First-principles data

According to MACE-MPA-0+D3(BJ) (machine-learned potential), CsRbPb2Br6 (space group P4/mmm) (shear strain of +2.4% between the [110] and [001] directions) has an energy relative to the unstrained cell of 0.276 meV/atom and a shear stress of 0.090 GPa.
According to PET-OMAD-S (machine-learned potential), HfTa (space group Pm-3m) (-2.25% biaxial strain in the (001) plane) has an energy relative to the unstrained cell of -0.879 meV/atom and a mean in-plane stress, positive in tension of 0.020 GPa.
At the DFT (PBEsol) level, Ni5Cu2Au2 (space group Immm) (+2% (001) biaxial strain, out-of-plane dimension fixed) (remark: doubtful) shows an energy relative to the unstrained cell of 12.69 meV/atom.
At the PET-MAD-S 1.6+D3(BJ) (machine-learned potential) level, HfTiS3Se (space group Cm) (shear strain of +1.8% between the [001] and [010] directions) shows an energy relative to the unstrained cell of 1.062 meV/atom and a shear stress of 0.916 GPa.